[r²SCAN+D3(BJ)] H4GeNCl3 [R3]: volume = 17.8 Å³ per atom
[hybrid DFT (HSE06)] TaZrZn [Cmme, #67]: density of states within about 0.2 eV of the Fermi level = 0.683 states/eV per atom